Q: What does rev-vdW-DF2 on r²SCAN+rVV10 geometries give for the reaction Si-Si + H2O → Si-OH + H-Si of one molecule with one Si-Si bond in hydrogenated silicon-rich silicon nitride (SRN, a-SiN:H, H atomic fraction 13%) represented by Si52N56H16 (one bond selected for low TS energy, r = 2.6 Å, CN(attacked Si) = 2 N + 2 Si, CN(leaving Si) = 1 N + 3 Si, angles to the bond at the leaving atom 109°, 112° and 126°) (remark: not checked against measurements; the glass is a bond-switching model)?
A: The energy of the pre-reaction complex relative to the gas-phase molecule and the bare glass is -0.67 eV.

Q: What does HSE06 on r²SCAN geometries give for a Zn atom (bonded to 3 O; to 4 O without the defect; 2.68 Å from the defect) at interstitial H (charge -1; as a hydroxyl; nearest metals Ga at 2.4 Å, Zn at 2.7 Å, In at 2.7 Å, Ga at 2.9 Å and Ga at 3.0 Å) in a-InGaZnO4 (remark: such values missed their lab check; a learned potential made the glass; metals trap two of the electrons, and in HSE06 such forms are almost never as stable as charge +1; includes a lasting rearrangement of the glass)?
A: The electric quadrupole interaction constant C_Q(⁶⁷Zn) is 51.9 MHz.

Q: What does r²SCAN+rVV10 give for 2,2,6,6-tetramethyl-3,5-heptanedione (enol) adsorbed on α-cristobalite SiO2(101) with 4.9 single silanols per nm² (associative (non-dissociative) adsorption at 0.61 nm⁻²)?
A: The net atoms-in-molecules (Bader) charge on the adsorbate is 0.06 e and the vacuum level shift upon adsorption is -0.69 eV.

Task: estimate the B2GP-PLYP-D3(BJ)//ωB97X-D3(BJ) result for the electron-induced dipolar dissociation of gaseous PtBr(CO)2 into Br⁻ and Pt(CO)2⁺ (remark: not checked against measurements).
Answer: thermochemical onset at 0 K 7.45 eV

Q: What does BEEF-vdW on rev-vdW-DF2 geometries give for an ordered monolayer of the sulfonic acid C10H5F17O3S (R-SO3H → RSO3* + H*, R = 1H,1H,2H,2H-perfluorodecyl, H* on a surface anion) on pristine α-Al2O3(0001) (molecular coverage 3.41 nm⁻², 2 per periodic cell) (remark: this kind of calculation missed its lab check; such changes were mostly too negative)?
A: The Φ_coated − Φ_uncoated (step in E_vac at zero band bending) is 1.01 eV.

Task: estimate the r²SCAN+rVV10 result for the etch step (*Si)2(*SiCl)SiCl + H(g) → (*Si)2SiHCl + *SiCl• (H• breaking the Si-Si dimer bond) on Si(100)-(2×1), with one Cl on each dimer atom (1.18 nm² cell).
Answer: bond distance of the new Si–H bond in the final state 1.49 angstrom

Task: estimate the optB88-vdW//r²SCAN+rVV10 result for the reaction C3H9OSi* + H* → C3H10OSi at a full inhibitor layer of chlorotrimethylsilane (bound by SiMe3Cl + H* → SiC3H9* + HCl; 2.5 per nm²) on non-crystalline HfO2 with 6.7 surface OH groups per square nanometer (A = 1.19 nm² per cell) (remark: r2SCAN+rVV10 missed its lab check on layers' densities and losses; one patch of a glass that a learned potential made).
Answer: activation barrier 0.74 eV, reaction energy before product desorption 0.72 eV, ΔE_rxn to the separated products 2.25 eV and energy cost of desorbing the volatile by-product 1.53 eV

Task: estimate the r²SCAN+rVV10 result for a C atom (bonded to H, 2 C and Zr; one of 5 alike) of intact adsorbed ZrCp(NMe2)3 on Ru(0001) slab with an ordered (2×2) overlayer of O adatoms in threefold hcp positions (¼ monolayer) (adsorption density 0.99 nm⁻²).
Answer: bond length d(C-H) 1.08 angstrom, carbon–carbon bond length 1.41 angstrom, bond length d(C-Zr) 2.58 angstrom and height above the topmost non-hydrogen atom of the adsorbate-free surface 4.0 angstrom

Q: What does optB88-vdW//rev-vdW-DF2 give for an adlayer of NiCp on Ni-terminated δ-Ni2Si(100) (axes b < a < c) (1.05 nm² cell) (remark: not checked against measurements)?
A: The mean energy of formation per adsorbate from Ni(s), CH4(g) and H2(g) at 1.0 per nm² is 4.25 eV, the mean energy of formation per adsorbate from Ni(s), CH4(g) and H2(g) at 1.9 per nm² is 4.30 eV and the mean energy of formation per adsorbate from Ni(s), CH4(g) and H2(g) at 3.8 per nm² is 5.00 eV.

Task: estimate the PBEsol result for an uncharged 180° domain wall in a CuInP2S6-type monolayer of CuInP2S6 (at +4% biaxial strain, started between two rows of mobile ions, two walls per 2 cells) (remark: not checked against measurements; the wall may be at a saddle, and functionals differ widely).
Answer: σDW (negative if stripe domains are more stable) -14.18 meV/Å and polar displacement ratio u_max/u0 (peak between walls over uniform layer) 1.04

Q: What does r2SCAN give for the Cu(111)/ZrAl(001) interface (fcc/CrB structure) (from bottom to top, interface supercell of 20:6 surface cells, strain no more than 1.1%, close-packed rows 2° off those of the crystal before) (remark: an idealized interface)?
A: The interplanar distance across the Cu/ZrAl interface (Cu lower, ZrAl upper) is 2.20 angstrom, the closest Cu–Al contact across the lower Cu/upper ZrAl interface is 2.39 angstrom and the closest Cu–Zr contact across the lower Cu/upper ZrAl interface is 2.57 angstrom.

Q: What does r²SCAN+rVV10 give for the etch step (*N)SiF3 + HF(g) → *NH + SiF4(g) (HF breaking the last Si-N back bond; once the site has reacted with 2 HF) on (0001) face of beta-Si3N4 carrying 6.0 OH and 6.0 NH groups per square nanometer (simulation cell of 1.50 nm²) (remark: not checked against measurements; the reference surface relaxed to a lower form; the surface is metastable, as it has a lower form)?
A: The binding energy of the reactant to the surface (negative if bound) is -0.68 eV, the energy of the separated products relative to the separated reactants is -0.74 eV, the relative energy of the adsorbed product state (separated reactants = 0) is -1.04 eV and the energy required to desorb the volatile reaction product is 0.31 eV.

Q: What does scalar-relativistic r²SCAN give for the isolated neutral H–Au diatomic system (Φ = V/VC, with VC the bare-nucleus Coulomb repulsion, lowest electronic state found) (remark: not checked against measurements)?
A: The V(r)/[Z₁Z₂e²/(4πε₀r)] at a separation of 0.7 Å is 0.0239, the V(r)/[Z₁Z₂e²/(4πε₀r)] at a separation of 0.8 Å is 0.0147, the V(r)/[Z₁Z₂e²/(4πε₀r)] at a separation of 0.9 Å is 0.00826, the V(r)/[Z₁Z₂e²/(4πε₀r)] at a separation of 1 Å is 0.00377, the V(r)/[Z₁Z₂e²/(4πε₀r)] at a separation of 1.1 Å is 0.000629 and the V(r)/[Z₁Z₂e²/(4πε₀r)] at a separation of 1.2 Å is -0.00153.

Task: estimate the harmonic transition-state theory on RPBE//rev-vdW-DF2 result for the bond scission of adsorbed MoOCl2 that gives MoCl2* and O* on molybdenum (321).
Answer: decadic logarithm of the forward rate coefficient in s⁻¹ at 200 °C 10.3, decadic logarithm of the forward rate coefficient in s⁻¹ at 300 °C 10.8, decadic logarithm of the forward rate coefficient in s⁻¹ at 400 °C 11.1 and base-10 logarithm of the per-site reverse rate constant in s⁻¹ at 300 °C and unit coverages 5.3

Task: estimate the a collision-limit estimate on CCSD(T)//PBE0-D3(BJ) result for the gas-phase reaction LaCl2(OtBu) → LaCl2 + OtBu (remark: not checked against measurements).
Answer: log10 k∞ (s⁻¹), upper bound, 200 °C -36.7, log10 k∞ (s⁻¹), upper bound, 300 °C -27.0 and log10 k∞ (s⁻¹), upper bound, 400 °C -20.1

Q: What does r2SCAN give for a Zn atom (bonded to 4 O at 1.95 to 2.03 Å) in a-InGaZnO (In:Ga:Zn = 5:1:3) (sample 1, generated by quenching, no defect introduced) (remark: such values missed their lab check; a learned potential made the glass; the sign means little, as η is near 1)?
A: The electric quadrupole interaction constant C_Q(⁶⁷Zn) is 14.1 MHz and the EFG tensor asymmetry is 0.95.